1. strontium niobium oxynitride [#108]: r²SCAN static dielectric constant 48.9
2. Cd2P3I [C2/c]: r²SCAN+rVV10 static dielectric constant 16.3
3. CdGaAlTe4 [#82]: r²SCAN+rVV10 static dielectric constant 10.6
4. NaMgSeCl [#26]: r²SCAN static dielectric constant 5.1
5. delafossite-type CuNbN2: r²SCAN static dielectric constant 366.5
6. K3Be2F7 [#14]: r²SCAN+rVV10 static dielectric constant 4.5
7. InAlN2 [Pmc21]: r²SCAN static dielectric constant 10.1
8. KAlSi2O6 [P21]: PBEsol static dielectric constant 5.8 [experiment: KAlSi2O6 (leucite, I41/a): static permittivity 7.13 (above 1 MHz)]